rev-vdW-DF2 gives the reaction Cu(P(CH3)3)(Cp)* → Cu(cyclo[CCHCHCHCH])(P(CH3)3)* + H* on Al-terminated θ-CuAl2(001) precovered with 3.3 (Cp) per nm² (periodic surface cell of 1.83 square nanometres) (remark: this method missed its lab check on clean surfaces' barriers; the surface itself rearranges; the layer rearranges into a higher form than its reference, and a lower one may exist; the search may have missed a lower arrangement of the layer) an activation energy from the adsorbed reactant of 0.99 eV. rev-vdW-DF2 gives the reaction (Cp)* → cyclo[CCHCHCHCH]* + H* on Mo/N-terminated β-Mo2N(001) (remark: this method missed its lab check) an activation energy from the adsorbed reactant of 0.61 eV. RPBE//rev-vdW-DF2 predicts that the reaction SiHCl* → SiH* + Cl* on Co/Si-terminated CoSi2(110) has an activation energy from the adsorbed reactant of 0.32 eV. r2SCAN+rVV10//rev-vdW-DF2 gives the reaction Ru(CH2CHCHCH2)(PhEt)* → Ru(cyclo[C(CH2CH2)CHCHCHCHCH])(CH2CHCHCH2)* + H* on Ru(10-15) precovered with 1.2 PhEt per nm² (1.69 nm² cell, PhEt: ethylbenzene) (remark: the same calculation in rev-vdW-DF2 missed its lab check on clean surfaces' barriers; an adsorbate's ring lies on the surface, and has nearly left its metal; the barrier may be too high, as the path starts above the reactants' lowest state) an activation energy from the adsorbed reactant of 0.91 eV. RPBE//rev-vdW-DF2 gives the reaction OCCH2CC(O)O* → CCH2CC(O)O* + O* on Ir(100) an activation energy from the adsorbed reactant of 1.24 eV. optB88-vdW//rev-vdW-DF2 predicts that the reaction SiH3SiH2SiH2* → SiH3SiH2* + SiH2* on Mo/Si-terminated tetragonal MoSi2(110) (remark: the same calculation in rev-vdW-DF2 missed its lab check; a bond is so stretched that an adsorbate may be little more than its pieces) has an activation energy from the adsorbed reactant of 0.39 eV. RPBE//rev-vdW-DF2 gives the reaction Ni(tmeda)* → Ni* + tmeda* on Ni/Si-terminated NiSi(010) (axes b < a < c) (tmeda: tetramethylethylenediamine) an activation energy from the adsorbed reactant of 0.43 eV. rev-vdW-DF2 predicts that SiH₂CH₃(ads) → SiHCH₃(ads) + H(ads) on Ti₅Si₃(0001) with mixed Si/Ti termination (remark: this method missed its lab check; the program warned about an electronic state) has an activation energy from the adsorbed reactant of 0.66 eV. rev-vdW-DF2 gives C₂H₅* → C₂H₄* + H* on the Al-terminated D0₂₃ ZrAl₃(110) surface (remark: this method missed its lab check) an activation energy from the adsorbed reactant of 1.21 eV. RPBE//rev-vdW-DF2 predicts that the reaction Co(tmeda)Cl2* → CoCl2* + tmeda* on Co/Si-terminated CoSi(100) precovered with 14.1 Si per nm² (1.56 nm² cell, tmeda: tetramethylethylenediamine) (remark: the surface itself rearranges; an adsorbed state may be short-lived; a lower path, on which other bonds change too, may exist; only an estimate, as no saddle converged; further bonds break past the saddle) has an activation energy from the adsorbed reactant of 0.33 eV. r2SCAN+rVV10//rev-vdW-DF2 predicts that the reaction HfF3* → HfF2* + F* on Hf/N-terminated HfN(100) (remark: the same calculation in rev-vdW-DF2 missed its lab check) has an activation energy from the adsorbed reactant of 1.08 eV. r2SCAN+rVV10//rev-vdW-DF2 gives CH₃CHCHC* → CH₂CHCHC* + H* on Co(0001) (remark: the same calculation in rev-vdW-DF2 missed its lab check; its magnetic state may differ from rev-vdW-DF2's) an activation energy from the adsorbed reactant of 0.44 eV. rev-vdW-DF2 predicts that the decomposition of surface-bound SiH₃Cl to surface-bound SiH₂Cl and H on Si-terminated IrSi(011) (b < a < c) bearing an Cl precoverage of 8.9 per nm² (periodic surface cell of 1.57 square nanometres) (remark: this method missed its lab check on clean surfaces' barriers; the saddle has no imaginary mode on a rigid slab; DFT didn't follow the whole path) has an activation energy from the adsorbed reactant of 0.49 eV and a transition-state destabilisation relative to the clean surface, both energies referenced to the gas (positive = less stable) of 0.63 eV. optB88-vdW//rev-vdW-DF2 predicts that the reaction Ni(tmeda)Cl* → Ni(tmeda)* + Cl* on Ni(111) (tmeda: tetramethylethylenediamine) (remark: the same calculation in rev-vdW-DF2 missed its lab check) has an activation energy from the adsorbed reactant of 0.05 eV. optB88-vdW//rev-vdW-DF2 gives the reaction TaCp(CO)2* → Ta(CO)2* + (Cp)* on N-terminated ε-TaN(10-11) (remark: the same calculation in rev-vdW-DF2 missed its lab check; a pose with a barely broken bond is lower; a much lower path may exist) an activation energy from the adsorbed reactant of 1.08 eV. RPBE//rev-vdW-DF2 gives the reaction Mo((CH3)3CN)2(N(CH3)2)2* → Mo((CH3)3CN)2(N(CH3)2)* + N(CH3)2* on Mo(321) precovered with 7.8 O per nm² (1.67 nm² cell) (remark: the layer rearranges into a higher form than its reference, and a lower one may exist; it may split as it lands; the reactant is unbound in this method, so this means little) an activation energy from the adsorbed reactant of 0.54 eV. rev-vdW-DF2 predicts that the reaction Si2H6* → SiH3SiH2* + H* on Si-terminated NbSi2(10-12) precovered with 3.9 N(CH3)2 per nm² (1.53 nm² cell) (remark: this method missed its lab check on clean surfaces' barriers; the layer rearranges into a higher form than its reference, and a lower one may exist; an adsorbed state may be short-lived) has an activation energy from the adsorbed reactant of 0.02 eV. optB88-vdW//rev-vdW-DF2 predicts that the reaction Rh(EtCp)(CO)2* → Rh(CO)2* + (EtCp)* on Rh(111) precovered with 5.7 NH per nm² (1.57 nm² cell) (remark: the same calculation in rev-vdW-DF2 missed its lab check on clean surfaces' barriers; DFT didn't follow the whole path) has an activation energy from the adsorbed reactant of 1.51 eV, a TS energy vs. gas-phase reactant of -1.02 eV and a transition-state destabilisation relative to the clean surface, both energies referenced to the gas (positive = less stable) of 2.02 eV. r2SCAN+rVV10//rev-vdW-DF2 gives the splitting of surface-bound SiCl₄ into surface-bound SiCl₃ and one chlorine adatom on the Si termination of C54-TiSi₂(111) precovered with C₆H₆ at an areal density of 1.7 nm⁻² (periodic surface cell of 1.82 square nanometres) (remark: the same calculation in rev-vdW-DF2 missed its lab check on clean surfaces' barriers) an activation energy from the adsorbed reactant of 0.65 eV and a TS energy vs. gas-phase reactant of 0.17 eV. r2SCAN+rVV10//rev-vdW-DF2 gives WO₂Cl₂* → WO₂Cl* + Cl* on the Si-terminated tetragonal WSi₂(112) surface with 4.8 CH₃/nm² preadsorbed (periodic surface cell of 1.24 square nanometres) (remark: the same calculation in rev-vdW-DF2 missed its lab check on clean surfaces' barriers; the surface itself rearranges; the layer rearranges into a higher form than its reference, and a lower one may exist; the barrier may be far too high, as the path may not begin at the reactant's lowest pose; the saddle has no imaginary mode on a rigid slab) an activation energy from the adsorbed reactant of 1.41 eV. optB88-vdW//rev-vdW-DF2 gives the reaction AlH3F* → AlH3* + F* on Al/Ru-terminated RuAl(110) (remark: the same calculation in rev-vdW-DF2 missed its lab check; the top lies below the separated reactants or products) an activation energy from the adsorbed reactant of 0.48 eV. r2SCAN+rVV10//rev-vdW-DF2 predicts that the reaction Ni(CH2CHCH)* → Ni* + CH2CHCH* on Al/Ni-terminated NiAl(110) precovered with 6.4 Al(CH3) per nm² (0.94 nm² cell) (remark: the same calculation in rev-vdW-DF2 missed its lab check on clean surfaces' barriers; the layer rearranges into a higher form than its reference, and a lower one may exist; an adsorbed state may be short-lived) has an activation energy from the adsorbed reactant of 0.55 eV and an Ea,rev (from separately adsorbed products) of 0.77 eV. optB88-vdW//rev-vdW-DF2 predicts that the reaction dmap* → CH3N(CH3)CH2C(CH3)O* + H* on Al/Cu-terminated η2-CuAl(001) (axes b < c < a) (dmap: 1-dimethylamino-2-propoxide) (remark: the same calculation in rev-vdW-DF2 missed its lab check) has an activation energy from the adsorbed reactant of 1.62 eV. optB88-vdW//rev-vdW-DF2 predicts that the SiH₂CH₃–H bond-breaking step SiH₃CH₃* → SiH₂CH₃* + H* on Si-terminated Mo₃Si(110) with 7.4 CH₃ nm⁻² preadsorbed (periodic surface cell of 1.35 square nanometres) (remark: the same calculation in rev-vdW-DF2 missed its lab check on clean surfaces' barriers; the layer rearranges into a higher form than its reference, and a lower one may exist; the layer has a lower arrangement that the search missed) has an activation energy from the adsorbed reactant of 0.25 eV.